First-principles data

HISS predicts that Fe$_3$GaAl$_2$ [P4/mmm] has a near-Fermi-level density of states (DOS, window half-width ≈ 0.2 eV) of 0.263 states/eV per atom, a near-E$_F$ spin polarization of -39.58 % and a maximum spin magnetic moment on a single atom of 2.536 Bohr magnetons.
r²SCAN gives Ir$_4$PtAl$_5$ [P4/mmm] a near-Fermi-level density of states (DOS, window half-width ≈ 0.2 eV) of 0.172 states/eV per atom.
HISS gives a thin (100)-oriented layer of BaGa$_3$Al (ca. 11 Å thick, outermost aluminum exchanged for tin) (remark: doubtful) a near-Fermi-level density of states (DOS, window half-width ≈ 0.2 eV) of 0.296 states/eV per atom.
r2SCAN+rVV10 gives the (100) surface of Nb$_2$Mo [I4/mmm] (8.0 Å thick film) a near-Fermi-level density of states (DOS, window half-width ≈ 0.2 eV) of 0.940 states/eV per atom.
GGA-PBEsol gives Rh$_5$InAl$_4$ [P4/mmm] a near-Fermi-level density of states (DOS, window half-width ≈ 0.2 eV) of 0.280 states/eV per atom, a Voigt–Reuss–Hill shear modulus of 99.58 GPa, an E$_{VRH}$ of 256.3 GPa, an elastic stiffness constant C$_{11}$ of 351.5 GPa, an elastic stiffness constant C$_{12}$ of 111.7 GPa and an elastic stiffness constant C$_{13}$ of 146.1 GPa.
GGA-PBEsol gives the (0001) surface of Au$_2$AgZn$_4$ [R-3m] (20.7 Å thick film) a near-Fermi-level density of states (DOS, window half-width ≈ 0.2 eV) of 0.277 states/eV per atom.
HSE06 gives the (100) surface of MoPtNi$_2$ [I-4m2] (5.4 Å thick film) a near-Fermi-level density of states (DOS, window half-width ≈ 0.2 eV) of 0.628 states/eV per atom.
WC predicts that the (110) surface of CrCo$_2$Ge [Fm-3m] (6.0 Å thick film) has a near-Fermi-level density of states (DOS, window half-width ≈ 0.2 eV) of 1.250 states/eV per atom, a near-E$_F$ spin polarization of 57.77 % and a maximum spin magnetic moment on a single atom of 2.773 Bohr magnetons.
WC gives Heusler NbNi2Ga [Fm-3m] a near-Fermi-level density of states (DOS, window half-width ≈ 0.2 eV) of 0.617 states/eV per atom and a mean magnitude of the group velocity on the Fermi surface of 3.268 10⁵ m/s.
v2-sregTM gives the (10-10) surface of HgBi$_2$ [P-3m1] (3.9 Å thick film) a near-Fermi-level density of states (DOS, window half-width ≈ 0.2 eV) of 0.478 states/eV per atom.
SG4 gives the (110) surface of CaLaZn [I4mm] (12.7 Å thick film) a near-Fermi-level density of states (DOS, window half-width ≈ 0.2 eV) of 1.060 states/eV per atom.
r²SCAN gives Au$_4$Ag$_5$In [C2/m] (remark: doubtful) a near-Fermi-level density of states (DOS, window half-width ≈ 0.2 eV) of 0.237 states/eV per atom.
HSE06 predicts that the (100) surface of Ni$_3$GeSe$_4$ [I-42m] (10.7 Å thick film) has a near-Fermi-level density of states (DOS, window half-width ≈ 0.2 eV) of 0.422 states/eV per atom.
SG4 predicts that the (010) surface of RuBiAs [P2$_1$/c] (9.7 Å thick film) has a near-Fermi-level density of states (DOS, window half-width ≈ 0.2 eV) of 0.475 states/eV per atom.
r2SCAN+rVV10 predicts that the (100) surface of V$_{10}$Mn [C2/m] (6.9 Å thick film) has a near-Fermi-level density of states (DOS, window half-width ≈ 0.2 eV) of 1.241 states/eV per atom.
rev-vdW-DF2 predicts that TaRu$_3$Ge$_2$ [P4/mmm] has a near-Fermi-level density of states (DOS, window half-width ≈ 0.2 eV) of 0.576 states/eV per atom.